compound & space group & case & measured & method & remark & net magnetic moment [μB per atom] \\
\hline
L12 Ni$_{3}$Fe (111) & - & d$_{slab}$ = 6.0 Å & - & DFT-PBEsol & - & 1.20 \\
SrPbNiWO6 & F-43m & - & - & DFT-PBEsol & - & 0.20 \\
V2CoNiSi2 & P-4m2 & - & - & DFT-PBE & - & 0.12 \\
bcc Fe & Im-3m & (110) surface, 4.0 Å film & - & optB88-vdW & - & 2.64 \\
CoAu & P4/mmm, #123 & - & - & DFT (r2SCAN) & - & 1.00 \\
TiRuO4 & Cmmm & (100) surface, 6.5 Å film & - & DFT-PBEsol & - & 0.29 \\
Li2VO2F & - & (100) film, about 9 Å thick (on the ordered crystal's own axes), with Fe for the outermost V & - & DFT (LDA) & - & 0.31 \\
Cu3Au-type Pt$_{3}$Mn (111) & - & d$_{slab}$ = 11.3 Å & - & DFT-PBE & - & 1.13 \\
RuFe$_{2}$Ni (110) & P4/mmm, #123 & d$_{slab}$ = 4.2 Å & - & DFT (r2SCAN) & - & 2.11 \\
Mn$_{2}$NiPtCl$_{8}$ & - & 2D form & - & DFT-PBEsol & not the ground state & 0.98 \\
Cu2Sb-type MnAlGe & P4/nmm & - & saturation moment per atom = 0.567 μB (Cu2Sb type, spontaneous moment) & DFT-PBE & - & 0.60 \\
VPt$_{2}$Se$_{6}$ & C2/m, #12 & 2D form, 2 monolayers & - & DFT-PBE & - & 0.11 \\
Co$_{3}$Ir & Pm$\bar{3}$m, #221 & - & - & DFT-PBE & - & 1.45 \\
B2 FeCo & Pm-3m & (110) surface, 4.0 Å film & - & DFT-PBE & - & 2.28 \\
Co3Cu2 & Immm & (001) surface, 18.2 Å film & - & DFT-PBE & - & 0.97 \\
hcp Ni (0001) & P6$_{3}$/mmc, #194 & d$_{slab}$ = 8.2 Å & - & DFT-PBE & - & 0.63 \\